First-principles data

- isolated neutral Sc–La diatomic system, lowest electronic state found, positive if the La end is positive: scalar-relativistic r2SCAN dipole moment μ at an interatomic distance of 0.3 Å 1.40 D, dipole moment μ at an interatomic distance of 0.35 Å -0.40 D, dipole moment μ at an interatomic distance of 0.4 Å -1.71 D, dipole moment μ at an interatomic distance of 0.45 Å -0.23 D, dipole moment μ at an interatomic distance of 0.5 Å -0.29 D, dipole moment μ at an interatomic distance of 0.6 Å -1.26 D
- first saddle point on the reaction path for Sn–O bond rupture by NH3 in water-solvated Sn(OH)3-OSn(OH)3 (cluster model for SnO2), 3 further explicit waters, etchant at 1 mol/L, a path on which the metal first binds the new group; at this point: Sn-N forms: ωB97M-V/SMD//B3LYP-D4 bond order (Wiberg) of the Sn–O linkage to the departing fragment 0.41, IAO net charge q(Sn) of the central atom 1.96 e, leaving O atom charge (IAO) -0.86 e, Sn-N WBO (bond being formed) 0.08
- InGaZnO4 (amorphous, quench rate = 270 K/ps), O atom (neighbours Zn at 1.93 Å (which has 4 O), Zn at 1.98 Å (5 O), Ga at 2.07 Å (6 O), In at 2.11 Å (6 O)), defect-free, quenched sample 1: HSE06 ΔSCF on r2SCAN geometries (remark: not checked against measurements; a learned potential made the glass) O 1s core-level binding energy shift relative to the O average in the defect-free film 0.56 eV
- three-coordinated Si dangling-bond site (all three neighbours O) near the interface of SiO2 on a Si(001) substrate, interface model 2, 2.6 Å into the amorphous SiO2 from interface 1, total charge 0, reaction: Si• + H2 → Si-H + H: r2SCAN+rVV10 (remark: one path at one site in one model; the same calculation in HSE06 missed its lab check) energy at the top of the minimum-energy path relative to the unreacted neutral dangling bond and isolated H2 0.57 eV, reaction energy from isolated reactants to isolated products 0.39 eV
- Sn_S in a penta-PdS2 single layer without substrate: r2SCAN+rVV10+SOC (remark: such values missed their lab check) (+/0) charge transition level above the VBM -0.64 eV, (+/0) charge transition level below the CBM 2.06 eV, absolute (+1/0) transition level (vacuum level = 0) -6.39 eV, (0/-) charge transition level above the VBM 1.29 eV, (0/-) charge transition level below the CBM 0.13 eV, absolute (0/-1) transition level (vacuum level = 0) -4.46 eV
- the reaction Ir(cod)* → Ir* + cod* on Ir(211), cod: 1,5-cyclooctadiene: harmonic transition-state theory on r2SCAN+rVV10//rev-vdW-DF2 (remark: the same calculation in rev-vdW-DF2 missed its lab check on barriers; only an estimate, as no saddle converged) log10 k_f(200 °C) in s⁻¹ -0.8, log10 k_f(300 °C) in s⁻¹ 1.6, log10 k_f(400 °C) in s⁻¹ 3.3, base-10 logarithm of the per-site reverse rate constant in s⁻¹ at 300 °C and unit coverages 2.8
- AuLa [Pnma], r2SCAN structure, axes b < c < a: r2SCAN (ρ₀λ)_a, constant mean free path 23.6 ×10⁻¹⁶ Ω m², resistivity–mean free path product for transport along b, constant-λ approximation 28.7 ×10⁻¹⁶ Ω m², ρ₀λ product along c (constant mean free path approximation) 20.5 ×10⁻¹⁶ Ω m², product of bulk resistivity and electron mean free path ρ_0λ (constant λ, conductivity averaged over directions) 23.8 ×10⁻¹⁶ Ω m²
- PtSi (101) [Pnma], outer planes as cut: Si/Si/Si/Pt at depths of 0.0/0.8/1.5/1.6 Å, axes: 5.7 × 3.6 × 6.0 Å: r2SCAN+rVV10//rev-vdW-DF2 (remark: not checked against measurements) surface energy σ (at mid-range chemical potentials) 1.94 J m⁻²